Calculated properties

At the r2SCAN meta-GGA level, double perovskite NaLa$_2$TaO$_6$ shows a fully quasi-harmonic mean linear thermal expansivity at T = 300 K computed with r2SCAN of 11.6 ppm/°C, a fraction of the positive contribution to thermal expansion canceled by modes with negative Grüneisen parameters at 300 K (r2SCAN) of 0.00 %, a lowest principal thermal expansivity at 300 K from r²SCAN of 5.5 ppm/°C and a r2SCAN linear thermal expansion coefficient (LTEC) along the direction of maximum expansion at 300 K of 17.1 ppm/°C.

According to r²SCAN+rVV10, Mg2CdSeS2 (Cmc21) has a fully quasi-harmonic mean linear thermal expansivity at T = 300 K computed with r2SCAN of 4.8 ppm/°C, a fraction of the positive contribution to thermal expansion canceled by modes with negative Grüneisen parameters at 300 K (r2SCAN) of 40 % and a mean linear CTE mismatch with 17 × 10⁻⁶/K at 300 K (dispersion-corrected r2SCAN) of 12.27 ppm/°C.

At the r2SCAN meta-GGA level, tetragonal MnGa$_2$Se$_4$ (I-42m) shows a fully quasi-harmonic mean linear thermal expansivity at T = 300 K computed with r2SCAN of 8.1 ppm/°C and a fraction of the positive contribution to thermal expansion canceled by modes with negative Grüneisen parameters at 300 K (r2SCAN) of 8 %.

According to r2SCAN meta-GGA, cubic Ca$_4$Al$_6$O$_{13}$ (I-43m) has a fully quasi-harmonic mean linear thermal expansivity at T = 300 K computed with r2SCAN of 1.5 ppm/°C and a fraction of the positive contribution to thermal expansion canceled by modes with negative Grüneisen parameters at 300 K (r2SCAN) of 63 %.

According to r2SCAN meta-GGA, orthorhombic CoPt$_3$O$_6$ (Cmmm) has a fully quasi-harmonic mean linear thermal expansivity at T = 300 K computed with r2SCAN of 6.3 ppm/°C and a fraction of the positive contribution to thermal expansion canceled by modes with negative Grüneisen parameters at 300 K (r2SCAN) of 0.00 %.

According to r2SCAN meta-GGA, MgAl2Si2 (P-3m1) has a fully quasi-harmonic mean linear thermal expansivity at T = 300 K computed with r2SCAN of 14.6 ppm/°C and a fraction of the positive contribution to thermal expansion canceled by modes with negative Grüneisen parameters at 300 K (r2SCAN) of 0.00 %.

According to r2SCAN meta-GGA, monoclinic La$_2$Ga$_2$Pb$_3$ (C2/m) has a fully quasi-harmonic mean linear thermal expansivity at T = 300 K computed with r2SCAN of 17.6 ppm/°C and a fraction of the positive contribution to thermal expansion canceled by modes with negative Grüneisen parameters at 300 K (r2SCAN) of 0.00 %.

According to r²SCAN+rVV10, rhombohedral GeSe has a fully quasi-harmonic mean linear thermal expansivity at T = 300 K computed with r2SCAN of 13.5 ppm/°C, a fraction of the positive contribution to thermal expansion canceled by modes with negative Grüneisen parameters at 300 K (r2SCAN) of 16 %, a lowest principal thermal expansivity at 300 K from r²SCAN of 0.6 ppm/°C and a r2SCAN linear thermal expansion coefficient (LTEC) along the direction of maximum expansion at 300 K of 18.7 ppm/°C.